Calculations on gaseous TaF5 (name: tantalum pentafluoride) with binary-encounter-Bethe (BEB) theory on Hartree-Fock orbitals with an ωB97M-V threshold (remark: not checked against measurements; Hartree-Fock's electronic state may differ from DFT's) yield an electron-impact TICS at 20 eV of 0.426 Å², an electron-impact TICS at 30 eV of 2.75 Å², an electron-impact TICS at 50 eV of 5.50 Å², an electron-impact TICS at 70 eV of 6.85 Å², an electron-impact TICS at 100 eV of 7.64 Å² and an electron-impact TICS at 200 eV of 7.34 Å².